Calculated properties

Compound	Space group	System	Theory	Remark	Result
L12 Cu3Ag	Pm-3m	-	DFT (LDA)	-	density of states within about 0.2 eV of the Fermi energy 0.281 states/eV per atom
AuPd6Mg	P4/mmm	-	DFT-PBE	-	density of states within about 0.2 eV of the Fermi energy 1.024 states/eV per atom
Li2PtC2	P-3m1	-0.5% uniaxial strain along [11-20]	DFT-PBE	-	density of states within about 0.2 eV of the Fermi energy 0.022 states/eV per atom; strain energy per atom 0.047 meV per atom; uniaxial stress (tension positive) -0.137 GPa
rock-salt SnSb	Fm-3m	+0.8% biaxial strain in the (001) plane	PBE+D3(BJ)	-	density of states within about 0.2 eV of the Fermi energy 0.456 states/eV per atom; average Fermi velocity 13.33 10⁵ m/s; strain energy per atom 1.773 meV per atom; average in-plane stress (σ_xx + σ_yy)/2 (tensile > 0) 1.168 GPa
NiPdCoCr3	P4mm	-	optB88-vdW	doubtful	density of states within about 0.2 eV of the Fermi energy 1.370 states/eV per atom; spin polarization near the Fermi level 7.96 %; highest spin moment of any atom 2.533 μ_B
BiSbS3	Immm	P = 2 GPa	DFT (LDA)	doubtful: it relaxed to a cell whose proportions differ from the given one's by over 8%	density of states within about 0.2 eV of the Fermi energy 0.392 states/eV per atom
NiCoPAs	Pmm2	P = 16 GPa	DFT (r2SCAN)	-	density of states within about 0.2 eV of the Fermi energy 0.520 states/eV per atom
Pb2Si2CGe3	Amm2	at the lattice parameters of Sn2Si2CGe3	DFT-PBE	-	density of states within about 0.2 eV of the Fermi energy 0.325 states/eV per atom
WMoSi4	P4/mmm	-	DFT (r2SCAN)	-	density of states within about 0.2 eV of the Fermi energy 0.074 states/eV per atom
Ag2In	P63/mmc	-	DFT-PBEsol	-	density of states within about 0.2 eV of the Fermi energy 0.246 states/eV per atom
ZrTi2N3	I4/mmm	+2% biaxial strain in the (001) plane	DFT-PBE	-	density of states within about 0.2 eV of the Fermi energy 0.414 states/eV per atom; strain energy per atom 15.07 meV per atom; average in-plane stress (σ_xx + σ_yy)/2 (tensile > 0) 10.82 GPa
Ga2Cd3Pt3	Pmm2	+1.6% [001] uniaxial strain, lateral dimensions fixed	rev-vdW-DF2	-	density of states within about 0.2 eV of the Fermi energy 0.337 states/eV per atom
NiSi2	I4/mcm	-	optB86b-vdW	-	density of states within about 0.2 eV of the Fermi energy 0.299 states/eV per atom
Nb2TiHfN4	P2/m	ε_biax = +1.5% in the (001) plane, all other strains zero	DFT (r2SCAN)	-	density of states within about 0.2 eV of the Fermi energy 0.409 states/eV per atom; strain energy per atom 9.637 meV per atom; average in-plane stress (σ_xx + σ_yy)/2 (tensile > 0) 9.671 GPa
Sn2TiS3Se3	P3m1	-0.8% (0001) biaxial strain	DFT (LDA)	-	density of states within about 0.2 eV of the Fermi energy 0.102 states/eV per atom
Hf6BiSb	P-6m2	-	DFT (LDA)	-	density of states within about 0.2 eV of the Fermi energy 1.232 states/eV per atom
monoclinic BiBaO3	C2/m	-	DFT-PBE	-	density of states within about 0.2 eV of the Fermi energy 0.041 states/eV per atom
CSi5	P3m1	-	PW91	-	density of states within about 0.2 eV of the Fermi energy 0.105 states/eV per atom
NbMnAs2	P-3m1	+1% (0001) biaxial strain	DFT (r2SCAN)	-	density of states within about 0.2 eV of the Fermi energy 0.699 states/eV per atom; average Fermi velocity 3.403 10⁵ m/s; spin polarization near the Fermi level -35.10 %; highest spin moment of any atom 3.229 μ_B
TiZrSi4	F222	-1.6% (010) biaxial strain	optB86b-vdW	-	density of states within about 0.2 eV of the Fermi energy 0.352 states/eV per atom; strain energy per atom 10.60 meV per atom; average in-plane stress (σ_xx + σ_yy)/2 (tensile > 0) -6.966 GPa
ZrHfN2	C2/m	+1.5% [001] uniaxial strain	DFT-PBE	-	density of states within about 0.2 eV of the Fermi energy 0.255 states/eV per atom; strain energy per atom 3.545 meV per atom; uniaxial stress (tension positive) 6.331 GPa
C49 TiSi2	-	-	WC	-	density of states within about 0.2 eV of the Fermi energy 0.269 states/eV per atom
PbAgLaSb	P4/nmm	+1.5% (110) biaxial strain	DFT (LDA)	-	density of states within about 0.2 eV of the Fermi energy 0.512 states/eV per atom; strain energy per atom 4.015 meV per atom; average in-plane stress (σ_xx + σ_yy)/2 (tensile > 0) 1.636 GPa
Mo2W	Fmmm	+2% [001] uniaxial strain	DFT-PBEsol	-	density of states within about 0.2 eV of the Fermi energy 0.544 states/eV per atom; average Fermi velocity 7.775 10⁵ m/s; uniaxial stress (tension positive) 6.544 GPa